First-principles data

Task: estimate the r²SCAN result for Fe3Ir2Pt (space group P4/mmm).
Answer: density of states at the Fermi level 0.55 per eV per atom

Q: What does r²SCAN give for Sr2NiCu3Sn4 (space group P-4m2)?
A: The color coordinate L* is 75, the CIELAB red-green coordinate a* is 10, the CIELAB b* is 4 and the CIELAB chroma C* is 11.

Task: estimate the r²SCAN result for monoclinic In$_{2}$Ga$_{3}$Sn (space group C2/c, no. 15).
Answer: intraband plasma frequency 8.08 eV, rms electron group velocity at E$_{F}$ 11.9 ×10⁵ m/s, ρ$_{0λ}$ product 9.41 ×10⁻¹⁶ Ω m², plasma frequency along the direction where it is lowest 7.44 eV, largest intraband plasma frequency 8.41 eV and resistivity–mean free path product along the best axis 8.62 ×10⁻¹⁶ Ω m²

Task: estimate the r²SCAN result for cubic Ca$_{4}$P$_{6}$N$_{12}$S (space group I-43m, no. 217).
Answer: B/G 2.50, compressional wave velocity 9.00 km/s, speed of sound (transverse waves) 4.60 km/s, mean sound velocity v$_{m}$ 5.15 km/s, Debye characteristic temperature 634 K and κ$_{ph}$,min 1.7 W/(m K)

Q: What does r²SCAN give for tetragonal Sr$_{2}$CuZn$_{7}$ (space group P-4m2, no. 115)?
A: The density of states at the Fermi level is 0.48 per eV per atom.

Task: estimate the r²SCAN result for tetragonal La$_{2}$NiIn$_{10}$ (space group I4/mmm, no. 139).
Answer: electric field gradient V$_{zz}$ at La 5.28 ×10²¹ V/m², asymmetry parameter η of the La EFG tensor 0.00, abs(C$_{Q}$) for La 26.3 MHz and max. NQR freq. (La) 5.64 MHz

Q: What does r²SCAN give for tetragonal Hf$_{3}$Rh$_{4}$Zn (space group P4/mmm, no. 123)?
A: The nearest-neighbour Hf–Rh distance is 2.76 Å and the nearest-neighbour Rh–Zn distance is 2.77 Å.

Q: What does r²SCAN give for cubic NaSrHfSbO$_{6}$ (space group F-43m, no. 216)?
A: The calculated lowest direct bandgap including spin-orbit interaction is 4.45 eV.

Q: What does r²SCAN give for TlCu2MnS4 (space group I-42m)?
A: The imaginary part of the dielectric constant due to interband transitions at 0.5 eV is 15, the imaginary part of the dielectric constant due to interband transitions at 0.75 eV is 11, the imaginary part of the dielectric constant due to interband transitions at 1 eV is 4.4, the imaginary part of the dielectric constant due to interband transitions at 1.25 eV is 2.5, the imaginary part of the dielectric constant due to interband transitions at 1.5 eV is 3.4 and the imaginary part of the dielectric constant due to interband transitions at 2 eV is 4.8.

Q: What does r²SCAN give for monoclinic Sc$_{3}$Al$_{2}$Ge$_{4}$ (space group C2/m, no. 12)?
A: The average interband ε₂ between 800 and 2500 nm is 28.

Q: What does r²SCAN give for monoclinic NaGeNbO$_{5}$ (space group C2/c, no. 15)?
A: The E$_{f}$ is -2.40 eV per atom.

Task: estimate the r²SCAN result for MnPt3Al (space group C2/c).
Answer: atomic volume 14.7 Å3/atom

Q: What does r²SCAN give for tetragonal LiLa$_{2}$Rh$_{4}$P$_{3}$ (space group P-4m2, no. 115)?
A: The abs(C$_{Q}$) for La is 33.3 MHz and the max. NQR freq. (La) is 7.05 MHz.

Task: estimate the r²SCAN+SOC result for CsCuCdO₂ (space group P2/c, no. 13).
Answer: valence-band spin-splitting energy 0.00 meV, k-linear spin-splitting coefficient of the valence band 0.00 eV Å, conduction-electron spin splitting 0.00 meV and spin-splitting coefficient α for conduction electrons 0.00 eV Å

Q: What does r²SCAN+rVV10 give for BaSr2LaSe4 (space group P2/m)?
A: The electric field gradient V$_{zz}$ at Ba is -2.07 ×10²¹ V/m², the asymmetry parameter η of the Ba EFG tensor is 0.09, the abs(C$_{Q}$) for Ba is 11.8 MHz, the max. NQR freq. (Ba) is 5.91 MHz, the electric field gradient V$_{zz}$ at La is -1.55 ×10²¹ V/m² and the asymmetry parameter η of the La EFG tensor is 0.47.

Task: estimate the HSE result for C15H22O3 (space group P1).
Answer: calculated smallest direct band-gap energy E$_{g}$,dir 4.92 eV and calculated E$_{g}$ (with SOC) 4.88 eV

Q: What does r²SCAN give for hexagonal ZrMn$_{6}$Si$_{6}$ (space group P6/mmm, no. 191)?
A: The abs(C$_{Q}$) for Mn is 47.8 MHz and the max. NQR freq. (Mn) is 14.0 MHz.

Q: What does r²SCAN+rVV10 give for monoclinic Rb$_{2}$AcUTe$_{4}$ (space group P2/m, no. 10)?
A: The electron effective mass is 0.53 m_0.

Task: estimate the r²SCAN result for NdTaO4 (space group P21/c).
Answer: bulk modulus K 153 GPa

Task: estimate the r²SCAN+SOC result for orthorhombic BaCd$_{2}$Ti$_{2}$O$_{7}$ (space group Imm2, no. 44).
Answer: valence-band spin-splitting energy 7 meV and conduction-electron spin splitting 0.00 meV

Q: What does GW (G0W0 from r²SCAN) give for hexagonal LuGaO$_{3}$ (space group P6$_{3}$cm, no. 185)?
A: The calculated bandgap is 5.25 eV.

Task: estimate the r²SCAN result for ZrTiSb (space group Pnma).
Answer: maximum integrated spin magnetization within an atomic sphere 0.67 μB and energy of the most stable non-altermagnetic spin configuration with respect to the most stable altermagnetic one -24 meV per magnetic atom

Task: estimate the r²SCAN result for tetragonal BaRhCuSb$_{2}$ (space group P4/nmm, no. 129).
Answer: mean atoms-in-molecules (AIM) charge on Ba 1.27 e, mean atoms-in-molecules (AIM) charge on Rh -0.60 e, mean atoms-in-molecules (AIM) charge on Cu -0.15 e and mean atoms-in-molecules (AIM) charge on Sb -0.26 e

Task: estimate the r²SCAN+U+rVV10 result for BaCrSn2F8 (space group P-1).
Answer: elastic modulus c$_{24}$ 6.9 GPa, elastic modulus c$_{25}$ -4.7 GPa, elastic modulus c$_{26}$ -4.7 GPa, elastic modulus c$_{34}$ 18.0 GPa, elastic modulus c$_{35}$ 3.5 GPa and elastic modulus c$_{36}$ 5.1 GPa